Computed values

formula; case; theory; remark; result
single gas-phase pair of neutral Mg and Zn atoms; lowest electronic state found, relative to the separate atoms; scalar-relativistic Hartree-Fock; not checked against measurements; "interatomic potential at 1.1 Å 38.84 eV; interatomic potential at 1.2 Å 26.61 eV; interatomic potential at 1.3 Å 18.93 eV; interatomic potential at 1.4 Å 13.89 eV; interatomic potential at 1.5 Å 10.41 eV; interatomic potential at 1.6 Å 7.936 eV"
single gas-phase pair of neutral B and Pd atoms; lowest electronic state found, relative to the separate atoms; scalar-relativistic MP2; not checked against measurements; "interatomic potential at 0.125 Å 10506.3 eV; interatomic potential at 0.15 Å 7617.3 eV; interatomic potential at 0.2 Å 4503.5 eV; interatomic potential at 0.25 Å 2873.1 eV; interatomic potential at 0.3 Å 1890.0 eV; interatomic potential at 0.35 Å 1283.5 eV"
an isolated pair of neutral Be and Lu atoms; lowest electronic state found, relative to the separate atoms; scalar-relativistic CCSD(T); not checked against measurements; "interatomic potential at 1 Å 39.52 eV; interatomic potential at 1.1 Å 25.87 eV; interatomic potential at 1.2 Å 17.46 eV; interatomic potential at 1.8 Å 2.595 eV; interatomic potential at 2 Å 1.092 eV; interatomic potential at 2.2 Å 0.366 eV"
single gas-phase pair of neutral Nb and Re atoms; lowest electronic state found, relative to the separate atoms; scalar-relativistic MP2; "not checked against measurements; lacks spin-orbit coupling, which matters here; less sure, as one determinant describes the pair poorly"; "interatomic potential at 1.1 Å 126.8 eV; interatomic potential at 1.2 Å 73.21 eV; interatomic potential at 1.3 Å 40.08 eV"
an isolated pair of neutral V and Tc atoms; lowest electronic state found, relative to the separate atoms; scalar-relativistic PBE0; not checked against measurements; "interatomic potential at 1.2 Å 28.00 eV; interatomic potential at 1.3 Å 13.41 eV; interatomic potential at 1.4 Å 5.001 eV; interatomic potential at 1.5 Å 0.468 eV; interatomic potential at 1.6 Å -1.694 eV"
single gas-phase pair of neutral S and K atoms; lowest electronic state found, relative to the separate atoms; scalar-relativistic MP2; not checked against measurements; "interatomic potential at 0.15 Å 10694.9 eV; interatomic potential at 0.2 Å 6137.8 eV; interatomic potential at 0.25 Å 3897.0 eV; interatomic potential at 0.3 Å 2695.8 eV; interatomic potential at 0.35 Å 1878.2 eV; interatomic potential at 0.4 Å 1329.9 eV"
an isolated pair of neutral P and Pd atoms; lowest electronic state found, relative to the separate atoms; scalar-relativistic ωB97M-V; not checked against measurements; "interatomic potential at 0.25 Å 7486.7 eV; interatomic potential at 0.3 Å 4952.5 eV; interatomic potential at 0.35 Å 3449.0 eV; interatomic potential at 0.4 Å 2426.3 eV; interatomic potential at 0.45 Å 1734.3 eV; interatomic potential at 0.5 Å 1271.6 eV"
an isolated pair of neutral Cu and Lu atoms; lowest electronic state found, relative to the separate atoms; scalar-relativistic CCSD(T); "not checked against measurements; less sure, as one determinant describes the pair poorly"; "interatomic potential at 0.8 Å 396.0 eV; interatomic potential at 0.9 Å 230.2 eV; interatomic potential at 1 Å 138.5 eV; interatomic potential at 1.1 Å 84.78 eV; interatomic potential at 1.2 Å 52.19 eV; interatomic potential at 1.3 Å 32.21 eV"
an isolated pair of neutral K and Ca atoms; lowest electronic state found, relative to the separate atoms; scalar-relativistic Hartree-Fock; not checked against measurements; "interatomic potential at 3 Å 1.116 eV; interatomic potential at 3.25 Å 0.659 eV; interatomic potential at 3.5 Å 0.353 eV; interatomic potential at 3.75 Å 0.165 eV"
single gas-phase pair of neutral He and F atoms; lowest electronic state found, relative to the separate atoms; scalar-relativistic ωB97M-V; not checked against measurements; "interatomic potential at 0.6 Å 24.96 eV; interatomic potential at 0.7 Å 16.29 eV; interatomic potential at 0.8 Å 11.42 eV; interatomic potential at 0.9 Å 7.861 eV; interatomic potential at 1 Å 5.239 eV; interatomic potential at 1.1 Å 3.442 eV"
an isolated pair of neutral Fe and Y atoms; lowest electronic state found, relative to the separate atoms; scalar-relativistic CCSD(T); not checked against measurements; "interatomic potential at 0.25 Å 10364.1 eV; interatomic potential at 0.3 Å 6849.8 eV; interatomic potential at 0.7 Å 530.9 eV; interatomic potential at 0.8 Å 295.2 eV; interatomic potential at 0.9 Å 168.7 eV; interatomic potential at 1 Å 98.94 eV"
single gas-phase pair of neutral H and Ir atoms; lowest electronic state found, relative to the separate atoms; scalar-relativistic Hartree-Fock; "not checked against measurements; lacks spin-orbit coupling, which matters here"; "interatomic potential at 1 Å 6.836 eV; interatomic potential at 1.1 Å 3.025 eV; interatomic potential at 1.2 Å 0.731 eV; interatomic potential at 1.3 Å -0.602 eV"
single gas-phase pair of neutral Ca and Ir atoms; lowest electronic state found, relative to the separate atoms; scalar-relativistic MP2; "not checked against measurements; lacks spin-orbit coupling, which matters here"; "interatomic potential at 1 Å 138.6 eV; interatomic potential at 1.1 Å 84.88 eV; interatomic potential at 1.2 Å 51.55 eV; interatomic potential at 1.3 Å 30.42 eV; interatomic potential at 1.4 Å 17.04 eV; interatomic potential at 1.8 Å -0.765 eV"
an isolated pair of neutral As and Pt atoms; lowest electronic state found, relative to the separate atoms; scalar-relativistic ωB97M-V; "not checked against measurements; lacks spin-orbit coupling, which matters here"; "interatomic potential at 1.8 Å -0.152 eV; interatomic potential at 2 Å -2.666 eV"
single gas-phase pair of neutral Li and K atoms; lowest electronic state found, relative to the separate atoms; scalar-relativistic MP2; not checked against measurements; "interatomic potential at 0.05 Å 11633.6 eV; interatomic potential at 0.07 Å 7421.6 eV; interatomic potential at 0.1 Å 4421.1 eV; interatomic potential at 0.125 Å 3125.2 eV; interatomic potential at 0.15 Å 2327.4 eV; interatomic potential at 0.2 Å 1433.0 eV"
single gas-phase pair of neutral Na and I atoms; lowest electronic state found, relative to the separate atoms; scalar-relativistic r²SCAN; not checked against measurements; "interatomic potential at 0.5 Å 1123.2 eV; interatomic potential at 0.6 Å 656.7 eV; interatomic potential at 0.7 Å 409.5 eV; interatomic potential at 0.8 Å 255.5 eV; interatomic potential at 0.9 Å 158.7 eV; interatomic potential at 1 Å 100.3 eV"